Calculated properties

the tetragonal copper dialuminide (211)/monoclinic ScAl3N4 (010) [wurtzite (11-20)] interface was studied in r²SCAN+rVV10 (remark: this method failed a lab check: work of separation), where its work of separation (WoS) equals 2.03 J m-2.
the cubic TiW (100) [bcc (100)]/hexagonal aluminum nitride (10-10) interface was studied in r²SCAN+rVV10 (remark: this method failed a lab check: work of separation), where its work of separation (WoS) equals 2.79 J m-2.
Within r²SCAN+rVV10, the orthorhombic lanthanum yttrium oxide (100)/monoclinic Ba2ZnO3 (001) interface is found to have a work of separation (WoS) of 1.21 J m-2, a minimum atom–atom distance between film and substrate of 2.33 Å and an interface dipole barrier of 1.33 eV.
Within r²SCAN+rVV10, Cmce CoGe2(110) on P63mc ZnO(10-10) (remark: this method failed a lab check: work of separation) is found to have a work of separation (WoS) of 1.40 J m-2.
Within r²SCAN+rVV10, the tetragonal silver indium selenide (101)/tetragonal silver indium sulfide (101) interface is found to have an interfacial separation energy per unit area of 1.07 J m-2, a d_min across the interface of 2.48 Å and an interface dipole potential step of -0.28 eV.
P42/mnm MoO2(100) on Fddd RuAl2(101) was studied in r²SCAN+rVV10 (remark: this method failed a lab check: work of separation), where its work of separation (WoS) equals 2.17 J m-2.
Within r²SCAN+rVV10, bilayer GeAsSe is found to have a reversible work of separation per unit interface area of 0.275 J m-2, a shear stiffness Ks of 21.8 GPa/nm and an interlayer gap measured between outermost atom centers of 2.640 Å.
ruthenium dioxide (101) with a nickel (001) overlayer was studied in r²SCAN+rVV10, where its interfacial cleavage energy equals 2.97 J m-2, its Wad (capped at 2γ_metal) equals 2.97 J m-2, its contact angle (CA) equals 89 ° and its interfacial distance equals 1.40 Å.
Within r²SCAN+rVV10, Pnma Ni2Si(101) on F-43m AlP(110) (remark: this method failed a lab check: work of separation) is found to have a work of separation (WoS) of 2.18 J m-2.
the cubic hafnium nitride (100)/cubic Ir3Ge7 (100) interface was studied in r²SCAN+rVV10, where its work of separation (WoS) equals 2.74 J m-2, its minimum atom–atom distance between film and substrate equals 2.62 Å and its CPD equals -1.92 eV.
the hexagonal AuSn (10-10)/cubic NdPt2 (100) interface was studied in r²SCAN+rVV10, where its work of separation (WoS) equals 2.54 J m-2, its minimum atom–atom distance between film and substrate equals 2.59 Å and its CPD equals 0.66 eV.
Within r²SCAN+rVV10, strontium hafnate (001) with a nickel (111) overlayer (remark: this method failed a lab check: a work of adhesion's change between two substrates) is found to have an interfacial cleavage energy of 1.55 J m-2, a Wad (capped at 2γ_metal) of 1.55 J m-2 and a contact angle (CA) of 112 °.